First-principles data

With SevenNet-0 (machine-learned potential), we obtain for Rb2Ni3S4 (Fmmm) a formation energy of -0.74 eV/atom.
Calculations on rhombohedral Sn₂CuAgNi₄ (R3̄m, no. 166) with GGA-PBE yield a formation energy of -0.03 eV/atom.
With LDA, we obtain for Cs2Cd2Cl3Br3 (P-6m2) (remark: doubtful: it includes the strain energy of another functional's geometry) a formation energy of -1.76 eV/atom.
With MACE-MPA-0 (machine-learned potential), we obtain for HfZrS3O (Imma) (Imm2 order with 36% unlike pairs) a formation energy of -1.86 eV/atom.
With r²SCAN, we obtain for hexagonal Sn₆SiO₈ (P6₃mc, no. 186) (remark: doubtful: it includes the strain energy of another functional's geometry) a formation energy of -1.70 eV/atom.
With AM05, we obtain for trigonal Hf₃Ti₃C₄Si₂ (P3m1, no. 156) a formation energy of -0.91 eV/atom.
With GGA-PBEsol, we obtain for Lu2Zn17 (R-3m) (remark: doubtful: it includes the strain energy of another functional's geometry) a formation energy of -0.20 eV/atom.
Calculations on tetragonal TaSbS₅ (I4mm, no. 107) with r²SCAN yield a formation energy of -0.23 eV/atom.
With GGA-PBE, we obtain for RbKHo2S4 (C2/m) a formation energy of -1.81 eV/atom.
With MACE-MPA-0 (machine-learned potential), we obtain for TaN (P63mc) (remark: doubtful: it relaxed to a cell whose proportions differ from the given one's by over 8%) a formation energy of -0.83 eV/atom. As measured, TaN (phase not stated) has a formation enthalpy of -58.2 kcal/mol (298 K).
With LAK, we obtain for monoclinic Cd₈Se₃Te₅ (Pm, no. 6) (Pm ordered phase, 46% dissimilar pairs) (remark: doubtful: it includes the strain energy of another functional's geometry) a formation energy of -0.67 eV/atom.
With vdW-DF, we obtain for tetragonal ScAgO₂ (I4₁/amd, no. 141) a formation energy of -2.29 eV/atom.
With rVV10, we obtain for LuSnPBr (R3m) a formation energy of -0.93 eV/atom.
Calculations on GeSi3O8 (P321) (P321 order with 12% unlike pairs) with PW91 (remark: doubtful: it includes the strain energy of another functional's geometry) yield a formation energy of -2.44 eV/atom.
With GGA-PBE, we obtain for GeSiN2O (P1) (P1 order with 64% unlike pairs) (remark: doubtful: it includes the strain energy of another functional's geometry) a formation energy of -1.00 eV/atom.
With GGA-PBE, we obtain for HfGeZr2O8 (P-42m) a formation energy of -3.03 eV/atom.
Calculations on tetragonal SnPbO₂Se (I4mm, no. 107) with PBE+D3(BJ) yield a formation energy of -0.87 eV/atom.
Calculations on Ni2Al (P-3m1) with r²SCAN yield a formation energy of -0.49 eV/atom.
Calculations on orthorhombic IrYC₂ (Amm2, no. 38) with PET-OMat-S (machine-learned potential) yield a formation energy of -0.35 eV/atom.
With SCAN, we obtain for orthorhombic IrSbSe (Pca2₁, no. 29) (remark: doubtful: it includes the strain energy of another functional's geometry) a formation energy of -0.52 eV/atom.
With PET-OMat-S (machine-learned potential), we obtain for Al8P7Sb (Cm) a formation energy of -0.54 eV/atom.
With SevenNet-0 (machine-learned potential), we obtain for PbSnOBr2 (Immm) a formation energy of -1.07 eV/atom.
Calculations on Sc4Se3Te3 (Pm) with GGA-PBE (remark: doubtful: it includes the strain energy of another functional's geometry) yield a formation energy of -1.40 eV/atom.
Calculations on trigonal Al₃Ga₅Te₈ (P3m1, no. 156) with PBE+D3(BJ) yield a formation energy of -0.30 eV/atom.
With MACE-MPA-0 (machine-learned potential), we obtain for orthorhombic Ga₂La₃Gd₃O₁₀ (Fmm2, no. 42) a formation energy of -2.86 eV/atom.
Calculations on K2BiNbO6 (Pmm2) with GGA-PBEsol yield a formation energy of -1.86 eV/atom.
With GGA-PBEsol, we obtain for monoclinic Nb₂TaK₃O₉ (Cm, no. 8) a formation energy of -2.68 eV/atom.
With GGA-PBEsol, we obtain for orthorhombic NbBiSe₄ (Cmmm, no. 65) a formation energy of -0.27 eV/atom.
With PET-OMAD-S+D3(BJ) (machine-learned potential), we obtain for orthorhombic W₂S₃Se (Pmc2₁, no. 26) a formation energy of -0.91 eV/atom.
Calculations on Ru3NiCuAl3 (Amm2) with GGA-PBE yield a formation energy of -0.41 eV/atom.
Calculations on rhombohedral Sc₃Y₂N₅ (R3̄m, no. 166) with PET-OMAD-S (machine-learned potential) yield a formation energy of -1.96 eV/atom.
Calculations on B1 ZnSe with rSCAN (remark: doubtful: it includes the strain energy of another functional's geometry) yield a formation energy of -0.50 eV/atom. Measurements on ZnSe (zincblende, F-43m) find a formation enthalpy of -163.2 kJ/mol (300 K).